Simulation summary

r²SCAN+rVV10 gives a cubic ThTe(100)/orthorhombic Zn2SnO4(001) [spinel (100)] stack (remark: this method failed a lab check: work of separation) an ideal work of separation of 3.53 J/m².
r²SCAN+rVV10 gives a cubic Au(110)/tetragonal Cr5B3(112) stack an ideal work of separation of 3.48 J/m², a d_min (film–substrate) of 2.13 Å and a work function difference (Au minus Cr5B3) of 0.01 eV.